When chlorine at an interstitial site (Clᵢ) in cubic cadmium sulfide (No. 216) is calculated with r2SCAN with HSE06 band edges (remark: a lower state may be missing), the transition level (+/-) above E_v is 1.30 eV and the transition level (+/-) below E_c is 0.81 eV.